* ZrO₂ in the polar orthorhombic Pca2_1 structure with Al replacing 6.25% of the cations and O vacancies on 1.56% (compensating) and 1.56% (uncompensated) of the O sites, stress-free, one quasi-random Zr30Al2O62 cell, uniform polarization reversal through the tetragonal structure: DFT (PBEsol) (remark: the same calculation in r2SCAN+rVV10 missed its lab check; real films switch at far lower fields) intrinsic coercive field from the path's steepest slope (forward) 8.5 MV/cm, intrinsic coercive field from the path's steepest slope (backward) 3.9 MV/cm